At the HISS level, a neutral vacancy on the Rh sublattice (V_{Rh}) (site 3 of 3) in tetragonal La2Rh4AuAs3 in P-4m2 (30-atom supercell) shows a density of states within about 0.4 eV of the Fermi level of 0.348 states/eV per atom.
According to r2SCAN, Bi substituting for Sc in CrB-type ScSi in Cmcm (12.5% Bi) has a density of states within about 0.4 eV of the Fermi level of 0.473 states/eV per atom.
According to OFR2, A15 V3Al has a density of states within about 0.4 eV of the Fermi level of 1.377 states/eV per atom, a spin polarisation near the Fermi level of -5.68 % and a largest spin moment on one atom of 0.330 μB.
According to HSE06, monoclinic LaZn5Ga7 in C2 (remark: doubtful) has a density of states within about 0.4 eV of the Fermi level of 0.305 states/eV per atom.
At the PBEsol level, a neutral vacancy on the N sublattice (v_{N}) (next to 6 Zr) in rhombohedral HfZr2V2N5 in R-3m (40-atom supercell) shows a density of states within about 0.4 eV of the Fermi level of 0.477 states/eV per atom, a spin polarisation near the Fermi level of -1.07 %, a net spin moment of the cell of 0.959 μB and a largest spin moment on one atom of 1.024 μB.
According to SCAN+rVV10, a neutral C interstitial (C_{i}) in cubic RhPd3 in Pm-3m (32-atom supercell) has a density of states within about 0.4 eV of the Fermi level of 1.477 states/eV per atom.
According to HSE12, Ge substituting for Sb in Ba2Mg4Sn3Sb in P-4m2 (1 in 4) (remark: doubtful) has a density of states within about 0.4 eV of the Fermi level of 0.199 states/eV per atom.
At the rev-vdW-DF2 level, a Zn substitutional on Al (Zn_{Al}) in orthorhombic GaAlNAs in Pmn2_1 (on 1 of 8 sublattice sites) shows a density of states within about 0.4 eV of the Fermi level of 0.063 states/eV per atom.
According to HSE06, the (0 1 0) orthorhombic RuSb surface in Pnma (t_film = 9.5 Å) has a density of states within about 0.4 eV of the Fermi level of 0.581 states/eV per atom.
According to r2SCAN+SOC, Mo substituting for Hf in Hf2Ni9As in P4/mmm (1 in 8) has a density of states within about 0.4 eV of the Fermi level of 0.529 states/eV per atom.
At the MS-PBEl level, a neutral C interstitial (C_{i}) in hexagonal Ni2Cu3Al3 in P-62m (24-atom supercell) shows a density of states within about 0.4 eV of the Fermi level of 0.350 states/eV per atom.
At the vdW-DF-cx level, a neutral Y vacancy (13-fold site) in Y8Ru in P-62m (27-atom cell) shows a density of states within about 0.4 eV of the Fermi level of 1.358 states/eV per atom.
According to r2SCAN, a neutral Ga vacancy in Pt2CuGa in I4/mmm (32-atom cell) has a density of states within about 0.4 eV of the Fermi level of 0.295 states/eV per atom.
At the PBEsol level, monoclinic Ti5NbCo6 in C2/m (remark: doubtful: it relaxed to a cell whose proportions differ from the given one's by over 8%) shows a density of states within about 0.4 eV of the Fermi level of 0.922 states/eV per atom.
At the MS-B86bl level, a Pb substitutional on Cu (Pb_{Cu}) (site 2 of 2) in famatinite-type Cu3SbSe4 (16.7% Pb substitution) shows a density of states within about 0.4 eV of the Fermi level of 0.525 states/eV per atom.
At the r2SCAN-L level, Cd substituting for Mg (13-fold site) in Mg2Hf2Pt3 in R3m (1 in 8) shows a density of states within about 0.4 eV of the Fermi level of 0.396 states/eV per atom.
According to PBEsol, a neutral vacancy on the Ir sublattice (V_{Ir}) (site 1 of 2) in tetragonal La8Ir5Ni in I-4 (28-atom supercell) has a density of states within about 0.4 eV of the Fermi level of 0.631 states/eV per atom.
According to HSE06, a Ga substitutional on Sn (Ga_{Sn}) in hexagonal Hf4SnC2Bi in P-6m2 (on 1 of 4 sublattice sites) has a density of states within about 0.4 eV of the Fermi level of 0.321 states/eV per atom.
At the vdW-DF3-opt2 level, substitutional Y (Y_{Bi}) in rhombohedral Bi in R-3m (on 1 of 32 sublattice sites) (remark: doubtful) shows a density of states within about 0.4 eV of the Fermi level of 0.251 states/eV per atom.
According to HSE06, a neutral vacancy on the Ni sublattice (V_{Ni}) (site 1 of 2) in hexagonal HfTaNi6 in P-6m2 (24-atom supercell) has a density of states within about 0.4 eV of the Fermi level of 0.294 states/eV per atom.
At the LDA level, a W substitutional on Nb (W_{Nb}) in monoclinic PdNb2S6 in C2/m (on 1 of 6 sublattice sites) shows a density of states within about 0.4 eV of the Fermi level of 0.193 states/eV per atom.
At the GFN1-xTB (tight binding) level, Se substituting for S in NbS in P-6m2 (5.56% Se) shows a density of states within about 0.4 eV of the Fermi level of 1.656 states/eV per atom.
According to r2SCAN+D3(BJ), Sr2AgGeSi2 in Fmmm has a density of states within about 0.4 eV of the Fermi level of 0.190 states/eV per atom.
At the r2SCAN+D3(BJ) level, a neutral vacancy on the Ca sublattice (V_{Ca}) (6-fold site) in orthorhombic Ca3Zn in Cmcm (24-atom supercell) shows a density of states within about 0.4 eV of the Fermi level of 0.973 states/eV per atom.
According to HSE06, monoclinic In4HgSeTe2 in P2/m has a density of states within about 0.4 eV of the Fermi level of 0.318 states/eV per atom.
At the HISS level, a neutral Nb-on-Ta antisite (Nb_{Ta}) (site 2 of 4) in orthorhombic Ta4NbWP6 in Imm2 (36-atom supercell) shows a density of states within about 0.4 eV of the Fermi level of 0.180 states/eV per atom.
At the SOGGA11 level, a neutral vacancy on the H sublattice (V_{H}) in tetragonal Ca5Ge3H in I4/mcm (36-atom supercell) shows a density of states within about 0.4 eV of the Fermi level of 0.489 states/eV per atom.
According to PBEsol, Zr3AlN in Cmcm has a density of states within about 0.4 eV of the Fermi level of 0.619 states/eV per atom, a shear modulus (Hill average) of 93.22 GPa, a Young's modulus (Hill average) of 229.9 GPa, a Poisson's ratio (Hill average) of 0.233, a longitudinal speed of sound in a polycrystal of 6.615 km/s and a transverse speed of sound in a polycrystal of 3.903 km/s.
According to LDA, Sc4Pd2CuGa in R-3m has a density of states within about 0.4 eV of the Fermi level of 0.748 states/eV per atom.
At the HSE06 level, monoclinic NiAuTe4 in P2/m shows a density of states within about 0.4 eV of the Fermi level of 0.421 states/eV per atom.
At the r2SCAN level, Zr substituting for Y (next to 2 C and 1 N) in Y8C3NSe4 in R-3m (3.12% Zr) shows a density of states within about 0.4 eV of the Fermi level of 0.194 states/eV per atom.
At the HSE06 level, orthorhombic ordered Zr1.875Ti0.125Co in Imm2 shows a density of states within about 0.4 eV of the Fermi level of 0.780 states/eV per atom.